We ran PBEsol on Zn7S4Se3 (R3m) and found that its volume is 20.6 Å³/atom.